optB86b-vdW on r²SCAN geometries gives Ir migration by the vacancy mechanism in NiAl (Pm-3m) (on Ni's site, paired with a vacancy of Ni) (remark: not checked against measurements; activation energies built on it missed their lab check) a migration barrier (in all three dimensions) of 3.26 eV and a top of the highest hop in which the guest moves (above the lowest guest-vacancy pair) of 3.26 eV.
r²SCAN gives Hf on Zr's site next to interstitial O in monoclinic ZrO2 (P21/c) (charge +2, atom: Hf with 7 O at 2.03 to 2.27 Å, part of the defect) a Bader charge of Hf (ground state) of 2.65 e.
LAK on r²SCAN geometries predicts that a Ga atom (bonded to 4 O; to 5 O without the defect; 3.40 Å from the defect) at an O vacancy (charge +2; the missing O was bonded to 1 In and 2 Ga; nearest metals In at 1.9 Å, Ga at 2.0 Å, Ga at 2.6 Å, Ga at 2.7 Å and In at 3.3 Å) in amorphous In-Ga oxide (In:Ga = 1:5) (remark: such values missed their lab check; a learned potential made the glass; includes a lasting rearrangement of the glass) has a quadrupole coupling C_Q of ⁷¹Ga of -19.2 MHz.
RPBE//r²SCAN+rVV10 gives the ligand transfer F* + AlCl(CH3)2 → Cl* + AlF(CH3)2, which hands Cl to a top Ga atom (originally bonded to 3 F and 2 O; already with 1 Cl in place of as many F) on fluorinated β-Ga2O3(010) with 11.6 F/nm² (1.37 nm² supercell) (remark: not checked against measurements; the surface is metastable, as it has a lower form) an energy of the most strongly bound state found (relative to the separated reactants) of -1.17 eV.
DD-r²SCAN gives the (F_i–V_Si) defect complex in 4H-SiC (Si(k) site, total magnetization 2 μ_B (q = -1) and 1 μ_B (q = -2)) (remark: the spin is unsure; such values missed their lab check) an emission width at 0 K (hole capture at charge -2) of 0.35 eV.
r²SCAN on r²SCAN+rVV10 geometries predicts that one Cl2 molecule in a-TiSi2O6 (most favorable site in one cell, center to nearest glass atom 2.7 Å before insertion, shortest contact after insertion 2.76 Å for Cl–Ti) (remark: not checked against measurements; a learned potential made the glass; bonds of the glass change; for the intact gas, which may also react with the glass; counted from a lower form of the glass) has a solution energy (from the free gas, negative if bound) of 0.49 eV.
r²SCAN ΔSCF gives an O atom (neighbours Ga at 1.83 Å (which has 4 O), Ga at 1.96 Å (4 O), In at 2.16 Å (4 O); 2.37 Å from the defect) at interstitial H (charge -1; as H on metal; nearest metals Ga at 1.7 Å, In at 1.9 Å, In at 2.3 Å, Zn at 3.2 Å and Ga at 3.5 Å) in amorphous multicomponent oxide with In, Ga and Zn cations in a mole ratio of 3:1:2 (remark: not checked against measurements; a learned potential made the glass; usually not the lowest form at this charge; without the cell's charged background, about 0.2 eV higher per unit of positive charge) a core-level O 1s binding-energy shift (relative to its element's mean in the defect-free film) of 0.31 eV.
optB88-vdW on rev-vdW-DF2 geometries predicts that an ordered monolayer of the thiol C10H5F17S (R-SH → RS* + ½ H2, R = 1H,1H,2H,2H-perfluorodecyl) on bare CoSi2(111), ending in a Si-Co-Si trilayer (Γ = 2.73 molecules nm⁻², 1/cell) (remark: not checked against measurements) has a reaction energy per molecule (from the uncoated surface and the gas, negative if favourable) of -2.42 eV.
r²SCAN predicts that C on the Si site at the (011) twin boundary in C54 TiSi2 (on the Si site 1.5 Å from the boundary plane, 1 solute atom per 1.13 nm², a < b < c setting) (remark: not checked against measurements) has a segregation energy from its most stable form, off the lattice sites beside an empty Si site, in bulk TiSi2 (negative if bound) of -0.14 eV.
r²SCAN+rVV10 predicts that the band of the N-C stretch of CH3 bonded to N (mixed with the N-C stretch of CH2 bonded to C and N; the higher in wavenumber of 2 such; one mode per cell) at the reacting site after the step O-H* + Hf(NEtMe)4 → O-Hf(NEtMe)3* + HNEtMe on SiO2(101) (α-cristobalite, 4.9 single silanols/nm²) (1.6 nm² surface cell) (remark: such values missed their lab check in r2SCAN+rVV10; the product may have lower forms) has a harmonic wavenumber of 1149 cm-1.
LAK on r²SCAN geometries predicts that a Zn atom (bonded to 6 O; 2.87 Å from the defect) at interstitial H (charge +1; as a hydroxyl; nearest metals Ga at 2.5 Å, In at 2.5 Å, Ga at 2.8 Å, Zn at 2.9 Å and In at 2.9 Å) in amorphous multicomponent oxide with In, Ga and Zn cations in a mole ratio of 2:1:3 (remark: such values missed their lab check; a learned potential made the glass) has a quadrupole coupling C_Q of ⁶⁷Zn of -12.8 MHz.
r²SCAN gives Sn diffusion along the Σ7 (21-30)[0001] symmetric tilt grain boundary in hcp Ru (remark: this method missed its lab check) a segregation energy from its most stable site in bulk Ru (negative if bound) of -1.56 eV.